Computed values

orthorhombic PdCo (space group No. 65) by DFT (r2SCAN) => mean atoms-in-molecules (AIM) charge on Co 0.40 e, mean atoms-in-molecules (AIM) charge on Pd -0.40 e
tetragonal Au3CoTi8 (space group No. 123) by DFT (r2SCAN) => mean atoms-in-molecules (AIM) charge on Ti 0.76 e, mean atoms-in-molecules (AIM) charge on Co -1.48 e, mean atoms-in-molecules (AIM) charge on Au -1.33 e
orthorhombic ZnRhRuY2 (space group No. 44) by DFT (r2SCAN) => mean atoms-in-molecules (AIM) charge on Y 1.59 e, mean atoms-in-molecules (AIM) charge on Ru -1.49 e, mean atoms-in-molecules (AIM) charge on Rh -1.51 e, mean atoms-in-molecules (AIM) charge on Zn -0.19 e
rhombohedral Cr3NbP6O24 (space group No. 146) by r²SCAN+U => mean atoms-in-molecules (AIM) charge on Cr 2.25 e, mean atoms-in-molecules (AIM) charge on Nb 3.04 e, mean atoms-in-molecules (AIM) charge on P 3.91 e, mean atoms-in-molecules (AIM) charge on O -1.39 e
Fr2Mg3S4 (space group Ibam) by r²SCAN+rVV10 => mean atoms-in-molecules (AIM) charge on Fr 0.82 e, mean atoms-in-molecules (AIM) charge on Mg 1.66 e, mean atoms-in-molecules (AIM) charge on S -1.66 e
orthorhombic ZnIr6Zr5 (space group No. 71) by DFT (r2SCAN) => mean atoms-in-molecules (AIM) charge on Zr 1.73 e, mean atoms-in-molecules (AIM) charge on Ir -1.50 e, mean atoms-in-molecules (AIM) charge on Zn 0.38 e
Y5Ir4Zn (space group P4/mmm) by DFT (r2SCAN) => mean atoms-in-molecules (AIM) charge on Y 1.66 e, mean atoms-in-molecules (AIM) charge on Ir -1.80 e, mean atoms-in-molecules (AIM) charge on Zn -1.11 e
rhombohedral NiLa2Ba (space group No. 166) by DFT (r2SCAN) => mean atoms-in-molecules (AIM) charge on Ba 0.24 e, mean atoms-in-molecules (AIM) charge on La 0.71 e, mean atoms-in-molecules (AIM) charge on Ni -1.65 e
orthorhombic ordered In2.5Ga0.5Sn (space group No. 55) by DFT (r2SCAN) => mean atoms-in-molecules (AIM) charge on In 0.06 e, mean atoms-in-molecules (AIM) charge on Ga -0.13 e, mean atoms-in-molecules (AIM) charge on Sn -0.09 e
monoclinic RbBeCmF6 (space group No. 11) by DFT (r2SCAN) => mean atoms-in-molecules (AIM) charge on Rb 0.92 e, mean atoms-in-molecules (AIM) charge on Be 1.78 e, ⟨q_Bader⟩(Cm) 2.36 e, mean atoms-in-molecules (AIM) charge on F -0.84 e
cubic Zn2Ni6B (space group No. 225) by DFT (r2SCAN) => mean atoms-in-molecules (AIM) charge on Ni -0.10 e, mean atoms-in-molecules (AIM) charge on Zn 0.39 e, mean atoms-in-molecules (AIM) charge on B -0.19 e
trigonal Al6PdY2 (space group No. 164) by DFT (r2SCAN) => mean atoms-in-molecules (AIM) charge on Y 1.50 e, mean atoms-in-molecules (AIM) charge on Pd -2.59 e, mean atoms-in-molecules (AIM) charge on Al -0.07 e
hexagonal CuPd6Co2 (space group No. 187) by DFT (r2SCAN) => mean atoms-in-molecules (AIM) charge on Co 0.42 e, mean atoms-in-molecules (AIM) charge on Pd -0.18 e, mean atoms-in-molecules (AIM) charge on Cu 0.23 e
triclinic MoSn2F8 (space group No. 2) by r²SCAN+U+rVV10 => mean atoms-in-molecules (AIM) charge on Sn 1.66 e, mean atoms-in-molecules (AIM) charge on Mo 2.64 e, mean atoms-in-molecules (AIM) charge on F -0.74 e
tetragonal Pd3IrY4 (space group No. 123) by DFT (r2SCAN) => mean atoms-in-molecules (AIM) charge on Y 1.66 e, mean atoms-in-molecules (AIM) charge on Ir -1.93 e, mean atoms-in-molecules (AIM) charge on Pd -1.58 e
trigonal Nb2AuCuS4 (space group No. 164) by DFT (r2SCAN) => mean atoms-in-molecules (AIM) charge on Cu 0.41 e, mean atoms-in-molecules (AIM) charge on Au 0.17 e, mean atoms-in-molecules (AIM) charge on Nb 1.53 e, mean atoms-in-molecules (AIM) charge on S -0.91 e
Sc5Si3 (space group I4/mcm) by DFT (r2SCAN) => mean atoms-in-molecules (AIM) charge on Sc 1.35 e, mean atoms-in-molecules (AIM) charge on Si -2.19 e
BrF5 (space group Cmc21) by r²SCAN+rVV10 => mean atoms-in-molecules (AIM) charge on Br 2.56 e, mean atoms-in-molecules (AIM) charge on F -0.51 e
monoclinic GeV3O9 (space group No. 9) by r²SCAN+U => mean atoms-in-molecules (AIM) charge on Ge 2.63 e, mean atoms-in-molecules (AIM) charge on V 2.29 e, mean atoms-in-molecules (AIM) charge on O -1.06 e
orthorhombic IrRuNb14 (space group No. 65) by DFT (r2SCAN) => mean atoms-in-molecules (AIM) charge on Nb 0.22 e, mean atoms-in-molecules (AIM) charge on Ru -1.27 e, mean atoms-in-molecules (AIM) charge on Ir -1.85 e
triclinic C4H9Br2NO2Pb2 (space group No. 2) by r²SCAN+rVV10 => mean atoms-in-molecules (AIM) charge on N -1.14 e, mean atoms-in-molecules (AIM) charge on H 0.07 e, mean atoms-in-molecules (AIM) charge on Pb 1.31 e, mean atoms-in-molecules (AIM) charge on C 0.42 e, mean atoms-in-molecules (AIM) charge on O -1.20 e, mean atoms-in-molecules (AIM) charge on Br -0.68 e
orthorhombic Zn3Au2Ir (space group No. 65) by DFT (r2SCAN) => mean atoms-in-molecules (AIM) charge on Ir -0.74 e, mean atoms-in-molecules (AIM) charge on Au -0.53 e, mean atoms-in-molecules (AIM) charge on Zn 0.60 e
PdBiSb (space group P4/nmm) by r²SCAN+rVV10 => mean atoms-in-molecules (AIM) charge on Pd -0.51 e, mean atoms-in-molecules (AIM) charge on Bi 0.28 e, mean atoms-in-molecules (AIM) charge on Sb 0.23 e
tetragonal AlZrRh2 (space group No. 139) by DFT (r2SCAN) => mean atoms-in-molecules (AIM) charge on Rh -1.57 e, mean atoms-in-molecules (AIM) charge on Zr 1.70 e, mean atoms-in-molecules (AIM) charge on Al 1.44 e